Simulation summary

Within rev-vdW-DF2//r2SCAN+rVV10, tris(methylcyclopentadienyl)yttrium adsorbed on a full inhibitor layer of aniline (bound by aniline → C6H6N* + ½ H2; 4.5 per nm²), less one molecule per cell, on clean TiN (100) facet (1.78 nm² cell) (remark: not checked against measurements) is found to have an E_ads of the molecule (negative = bound) of -0.66 eV.
Within transition-state theory on rev-vdW-DF2//r2SCAN+rVV10, MoO2Cl2 adsorbed on a full inhibitor layer of butanethiol (bound by BuSH → C4H9S* + ½ H2; 6.1 per nm²) on pristine W(110) (1.48 nm² cell, gas at 10 Pa) (remark: not checked against measurements; it binds more strongly between the inhibitors; rates may be too high at low temperature; the adsorbed precursor is ionized, so this holds only at about one per cell; with estimated vibrations) is found to have a common logarithm of the fraction of sites occupied by the intact molecule at equilibrium at 400 °C, disregarding reactions of -8.5.
Within transition-state theory on optB88-vdW//r2SCAN+rVV10, the reaction MoCl5 → MoCl4* + Cl* at a full inhibitor layer of acetylacetone (enol) (bound by Hacac + OH* → C5H7O2* + H2O; 3.3 per nm²) on a-HfO2 with a surface OH coverage of 6.7 per nm² (1.19 nm² cell, gas at 10 Pa) (remark: not checked against measurements; an electron may have moved between the precursor and the surface; from a constrained structure, not a true saddle; in the adsorbed product the ligand only bridges to the surface; one patch of a glass that a learned potential made; the adsorbed precursor is ionized, so this holds only at about one per cell; the product can fall back, so it assumes a further step that takes 1 s; the top may be a constrained point on the way into the layer; the top of the way in, as none of the reaction's own was located; with estimated vibrations) is found to have a log10(r_net / s⁻¹) per site at 250 °C, competing reactions neglected of -18.7, a log10(r_net / s⁻¹) per site at 400 °C, competing reactions neglected of -17.6 and a log10(r_net / s⁻¹) per site at 550 °C, competing reactions neglected of -16.9.
Tricarbonyl(trimethylenemethane)ruthenium adsorbed on a full inhibitor layer of HCOOH (bound by HCOOH → CHO2* + ½ H2; 6.7 per nm²), less one molecule per cell, on pristine Cu(111) (1.48 nm² cell) was studied in transition-state theory on rev-vdW-DF2//r2SCAN+rVV10 (remark: not checked against measurements; with estimated vibrations), where its Arrhenius E_des for intact molecular desorption at 250 °C equals 0.53 eV, its log10 of the molecular desorption rate constant in s⁻¹ at 150 °C equals 11.2 and its log10 of the molecular desorption rate constant in s⁻¹ at 250 °C equals 12.5.